Calculated properties

Fe₄NiPt₂ (I4/mmm, no. 139); DFT (r2SCAN); magnetic moment 1.95 μB per atom
AgGaNb₂S₅ (P2₁/m, no. 11); r2SCAN+rVV10; magnetic moment 0.00 μB per atom
Zr₃Ti₃Cr₆Ge₅Si (P-62m, no. 189); DFT (r2SCAN); magnetic moment 0.61 μB per atom
Mn₂CoZn (P4/mmm, no. 123); DFT (r2SCAN); magnetic moment 2.18 μB per atom
Ca₂Cu₅N₃ (Pmm2, no. 25); DFT (r2SCAN); magnetic moment 0.00 μB per atom
BiSb₂S₅ (C2/m, no. 12); r2SCAN+rVV10; magnetic moment 0.00 μB per atom
Cs₂Ag₂HgZnAs₂ (C2/m, no. 12); r2SCAN+rVV10; magnetic moment 0.00 μB per atom
Ba₃Ca₂O₅ (P-3m1, no. 164); DFT (r2SCAN); magnetic moment 0.00 μB per atom